Calculated properties

| Compound | Space group | System | Functional | Remark | Result |
|---|---|---|---|---|---|
| CoNi3Se4 | P-43m, #215 | - | MGGAC | - | N(E) within ~0.4 eV of EF 0.653 states/eV per atom; spin polarisation of the electronic states near the Fermi level 32.53 %; highest spin magnetic moment among all atomic sites 1.826 Bohr magnetons |
| HfZrAl3 | C2, #5 | superlattice period 4 + 4 | DFT-PBEsol | - | N(E) within ~0.4 eV of EF 0.545 states/eV per atom |
| K2Ga2O2TeS | Pmm2, #25 | superlattice period 2 + 2 | DFT-PBEsol | doubtful: the k-mesh, or the interpolation on it, may be too coarse | N(E) within ~0.4 eV of EF 0.172 states/eV per atom |
| Zr2Sn2S5Se2Te | P3m1, #156 | superlattice period 2 + 2 | BEEF-vdW | - | N(E) within ~0.4 eV of EF 0.188 states/eV per atom |
| SrGa3Al | I4mm, #107 | - | vdW-DF | - | N(E) within ~0.4 eV of EF 0.245 states/eV per atom |
| Ca2MgGa7 | P-4m2, #115 | - | DFT (r2SCAN) | - | N(E) within ~0.4 eV of EF 0.211 states/eV per atom |
| rhombohedral bismuth | R-3m, #166 | - | DFT-PBEsol | - | N(E) within ~0.4 eV of EF 0.229 states/eV per atom |
| CrB-type vanadium monoboride | - | - | r²SCAN-L | - | N(E) within ~0.4 eV of EF 0.327 states/eV per atom |
| ZrScCu2Si2 | P21/m, #11 | superlattice period 1 + 1 | TM | - | N(E) within ~0.4 eV of EF 0.463 states/eV per atom |
| YGaSi2 | P4/mmm, #123 | - | DFT-PBEsol | - | N(E) within ~0.4 eV of EF 0.386 states/eV per atom; shear modulus (VRH average) 43.26 GPa; Young's modulus (Voigt–Reuss–Hill average) 111.4 GPa; elastic stiffness coefficient c11 131.8 GPa; elastic stiffness coefficient c12 62.03 GPa; elastic stiffness coefficient c13 69.00 GPa |
| TaNbMo8 | P4/m | 1 + 1 superlattice | SG4 | - | N(E) within ~0.4 eV of EF 0.526 states/eV per atom |
| HfZrTi2Te8 | P2/m, #10 | superlattice period 1 + 1 | vdW-DF-C09 | - | N(E) within ~0.4 eV of EF 0.444 states/eV per atom |
| ZnHgAs2P2 | R3m, #160 | superlattice period 2 + 2 | DFT-PBEsol | - | N(E) within ~0.4 eV of EF 0.282 states/eV per atom |
| PdAu4 | Immm, #71 | - | DFT-PBEsol | - | N(E) within ~0.4 eV of EF 0.359 states/eV per atom |
| Fe3Co3Ni2 | P2/m | 1 + 1 superlattice | DFT-PBEsol | - | N(E) within ~0.4 eV of EF 1.122 states/eV per atom; spin polarisation of the electronic states near the Fermi level -39.78 %; highest spin magnetic moment among all atomic sites 2.509 Bohr magnetons |
| LaAuInGa2 | Imm2 | - | hybrid DFT (HSE06) | - | N(E) within ~0.4 eV of EF 0.235 states/eV per atom |
| Ir2Co2SiGe | P4/nmm, #129 | superlattice period 2 + 2 | DFT (r2SCAN) | doubtful: the cells may be in different spin or electronic states, so their differences needn't come from the stated change | N(E) within ~0.4 eV of EF 0.626 states/eV per atom |
| Mn2CoIrPt4 | P4/mmm, #123 | superlattice period 1 + 1 | hybrid DFT (HSE06) | - | N(E) within ~0.4 eV of EF 0.474 states/eV per atom; spin polarisation of the electronic states near the Fermi level 0.15 %; highest spin magnetic moment among all atomic sites 4.206 Bohr magnetons |
| Mn3Fe3Ge2 | Pmmm, #47 | superlattice period 1 + 1 | HLE17 | - | N(E) within ~0.4 eV of EF 0.776 states/eV per atom; spin polarisation of the electronic states near the Fermi level -50.72 %; highest spin magnetic moment among all atomic sites 3.227 Bohr magnetons |
| BaSrCoGe | Pm, #6 | superlattice period 1 + 1 | optB88-vdW | - | N(E) within ~0.4 eV of EF 1.104 states/eV per atom |
| PdNiIn2Bi | P3m1, #156 | - | MS2 | - | N(E) within ~0.4 eV of EF 0.489 states/eV per atom |
| RhAuIn4 | P4/mmm, #123 | - | DFT (LDA) | - | N(E) within ~0.4 eV of EF 0.443 states/eV per atom |
| Zr2Ta2Pt4SiGe3 | Pm, #6 | superlattice period 1 + 1 | DFT (LDA) | - | N(E) within ~0.4 eV of EF 0.483 states/eV per atom |
| NbPt3 | I4/mmm, #139 | - | hybrid DFT (HSE06) | - | N(E) within ~0.4 eV of EF 0.358 states/eV per atom |
| TaNbCr2C2 | P3m1, #156 | - | TPSS | - | N(E) within ~0.4 eV of EF 0.508 states/eV per atom |
| Rh2Cu3Ni3 | Pmmn, #59 | superlattice period 2 + 2 | DFT (r2SCAN) | - | N(E) within ~0.4 eV of EF 0.976 states/eV per atom; spin polarisation of the electronic states near the Fermi level -46.49 %; highest spin magnetic moment among all atomic sites 0.784 Bohr magnetons |
| TaZrInGa | P4mm, #99 | - | WC | - | N(E) within ~0.4 eV of EF 0.503 states/eV per atom |
| D022 tantalum trialuminide | - | - | DFT-PBEsol | - | N(E) within ~0.4 eV of EF 0.193 states/eV per atom |
| LaPdGa2Si | Imm2, #44 | - | PBEsol+SOC | - | N(E) within ~0.4 eV of EF 0.287 states/eV per atom |
| YNi2SiGe | Pma2, #28 | superlattice period 2 + 2 | HSE12s | - | N(E) within ~0.4 eV of EF 0.351 states/eV per atom |
| CaLaCu2Si2Ge2 | Cm, #8 | superlattice period 2 + 2 | WC | - | N(E) within ~0.4 eV of EF 0.325 states/eV per atom |
| W4Cr | R-3m | - | vdW-DF-cx | - | N(E) within ~0.4 eV of EF 0.608 states/eV per atom |